Calculated properties

Si at the Σ3 (112)[1-10] symmetric tilt grain boundary in fcc Ir, 1.38 solute atoms per nm² | DFT (r2SCAN) (remark: this method missed its lab check) | segregation energy from its most stable site in bulk Ir (negative if bound) (most stable site): -0.50 eV